Within WC, a free-standing 2D crystal of BiSb$_{5}$Se$_{9}$ is found to have an ionisation energy of 5.5 eV.
A free-standing 2D crystal of PtS$_{2}$Se$_{2}$Sn (+1.5% biaxial strain in its plane) was studied in PBE, where its ionisation energy equals 5.5 eV.
Within PBEsol, a free-standing 2D crystal of AlSbSeTe$_{2}$ (remark: doubtful) is found to have an ionisation energy of 4.5 eV.
Within PBE0@PBE, a free-standing 2D crystal of lead(II) oxide (+0.5% uniaxial strain along a shortest lattice vector) is found to have an ionisation energy of 6.1 eV.